RuCo3Ni2Cu2 (P-1, No. 2) was studied in r²SCAN, where its ΔE_f equals 0.13 eV atom⁻¹.

ordered Sc4Pt2CuZn0.5Cd0.5 (P2/m, No. 10) was studied in PET-OMAD-S (machine-learned potential), where its ΔE_f equals -0.82 eV atom⁻¹.

Within r²SCAN+D3(BJ), ZrTiVN4 (Cmc21, No. 36) is found to have a ΔE_f of -1.58 eV atom⁻¹.

copper gallium ditelluride (P3m1, No. 156) was studied in mBEEF (remark: doubtful: it includes the strain energy of another functional's geometry), where its ΔE_f equals -0.27 eV atom⁻¹. In experiments on CuGaTe2 (I-42d), the formation enthalpy is -168.2 kJ/mol, or -0.4358 eV/atom.

Zn2HfSiO6 (R3, No. 146) was studied in HSE06, where its ΔE_f equals -2.50 eV atom⁻¹.

CoCu4Al5 (C2/m, No. 12) was studied in r²SCAN+rVV10 (remark: doubtful: it includes the strain energy of another functional's geometry), where its ΔE_f equals -0.25 eV atom⁻¹.

Gd2CoAl4Ge2 (I4/mmm, No. 139) was studied in vdW-DF2 (remark: doubtful: it includes the strain energy of another functional's geometry), where its ΔE_f equals -0.56 eV atom⁻¹.

Within PET-OMAD-S (machine-learned potential), ordered Pb2GeTe0.5Se2.5 (C2/m, No. 12) is found to have a ΔE_f of -0.38 eV atom⁻¹.

Within r²SCAN+rVV10, Pb3Sn2Se4Te (R3m, No. 160) (remark: doubtful: it includes the strain energy of another functional's geometry) is found to have a ΔE_f of -0.53 eV atom⁻¹.

Within r²SCAN, TaVO5 (P4/n, No. 85) is found to have a ΔE_f of -2.83 eV atom⁻¹.

Hf2FeCo4Ni2 (C2, No. 5) was studied in r²SCAN, where its ΔE_f equals -0.27 eV atom⁻¹.

Within r²SCAN+SOC, ScW (P4/nmm, No. 129) (remark: doubtful: it includes the strain energy of another functional's geometry) is found to have a ΔE_f of 0.14 eV atom⁻¹.